DFT-HSE06 predicts that P on Si's site with added H near the interface of nitrided SiO2 on the polar faces of 4H-SiC (5.8 Å into the 4H-SiC from interface 1, the Si face, (0001), of 4H-SiC against nitrided SiO2) (remark: one site in one model) has a total spin magnetization in charge state +1 of 1 μ_B and a Hirshfeld spin population of the most spin-polarized atom, P, charge state +1 of 0.37 μ_B. DFT-HSE06 gives near-interfacial oxygen vacancy in the SiO2/GaN(1-100) system (3.9 Å into the amorphous SiO2 from interface 1, at a site bonded to 2 Si) (remark: one site in one model) a total spin magnetization in charge state +2 of 0.00 μ_B and a minimum Si–Si distance across the vacancy (q = +2) of 3.95 Å. DFT-HSE06 gives an O vacancy near the Si(001)/nitrided SiO2 interface (0.9 Å into the Si from interface 1, at a site bonded to 2 Si) (remark: one site in one model) a total spin magnetization in charge state -1 of 1 μ_B, a minimum Si–Si distance across the vacancy (q = -1) of 4.45 Å and a Hirshfeld spin population of the most spin-polarized atom, Si, charge state -1 of 0.55 μ_B. DFT-HSE06 predicts that a Si vacancy containing 2 H atoms close to the interface between HfSiO4 and the underlying Si(001) (3.1 Å into the Si from interface 1, the upper (001) face of Si against HfSiO4) (remark: one site in one model) has a total spin magnetization in charge state 0 of 0.00 μ_B. DFT-HSE06 gives N on O's site with added F near the interface of amorphous HfO2 on amorphous In2O3 (5.5 Å into the amorphous In2O3 from interface 1) (remark: one site in one model) a total spin magnetization in charge state +3 of 1 μ_B and a Hirshfeld spin population of the most spin-polarized atom, N, charge state +3 of 0.55 μ_B. DFT-HSE06 gives an O vacancy with added NH near the interface of GeO2 on Ge(001) (0.4 Å into the amorphous GeO2 from interface 1) (remark: one site in one model) a total spin magnetization in charge state 0 of 0.00 μ_B. DFT-HSE06 predicts that interstitial H in the near-interface region of the Si3N4/GaN(1-100) system (3.4 Å into the amorphous Si3N4 from interface 2, bonded to 1 N at charge +1, bonded to 1 Si at charge -1) (remark: one site in one model) has a total spin magnetization in charge state +1 of 0.00 μ_B, a nearest-neighbor distance of the H atom, to N, charge state +1 of 1.033 Å and an intrinsic atomic orbital (IAO) partial charge of H in charge state +1 of 0.33 e. DFT-r2SCAN predicts that a single Ag impurity atom in glassy SiOₓ with x = 1.5 (charge 0, mean over cells) (remark: the glass is a bond-switching model; charge or spin leaves the guest in some cells) has a total magnetization at the starting point of the migration path of 1 μ_B, a nearest-neighbour distance of Ag in the initial state of migration of 2.46 Å and a lattice strain energy of the amorphous network before the migration jump of 1.10 eV. DFT-HSE06 predicts that C on Si's site with added H near the interface of Si4O5N2 on Si(001) (3.5 Å into the Si from interface 1) (remark: one site in one model) has a total spin magnetization in charge state +1 of 0.00 μ_B. DFT-HSE06 gives V_O near the orthorhombic HfO2(100)/amorphous Al2O3 interface (5.1 Å into the amorphous Al2O3 from interface 2, at a site bonded to 3 Al) (remark: one site in one model) a total spin magnetization in charge state +2 of 0.00 μ_B and a minimum Al–Al distance across the vacancy (q = +2) of 3.31 Å. DFT-HSE06 gives Si interstitial near the SiO2/Si3N4 interface (2.4 Å into the amorphous Si3N4 from interface 1, bonded to 2 N + 1 O + 1 Si at charge +2, bonded to 2 N + 1 Si at charge -2) (remark: one site in one model) a total spin magnetization in charge state +2 of 0.00 μ_B, a nearest-neighbor distance of the Si atom, to N, charge state +2 of 1.647 Å and an intrinsic atomic orbital (IAO) partial charge of Si in charge state +2 of 1.24 e. HSE06-D3(BJ) on r2SCAN+rVV10 geometries gives one H atom on free-standing monolayer 1H-WS2 with two S vacancies, one in each face and as close as they can be (where it lands) a total magnetic moment μ_tot (spin contribution) of 1 μ_B and a calculated HOMO–LUMO gap at the Γ point in a periodic sheet of 79 atoms of 0.95 eV.